Computed values

crystal, case, method, Cp spin population (Hirshfeld), Hirshfeld spin density on Cl, lowest net spin Nα − Nβ on one CO ligand (Hirshfeld partitioning), highest Hirshfeld spin population on one carbonyl ligand
gaseous MoCpCl(CO)3⁻, "doublet, anion of: tricarbonylchloro(cyclopentadienyl)molybdenum", ωB97X-D3(BJ), 0.16, 0.14, 0.09, 0.16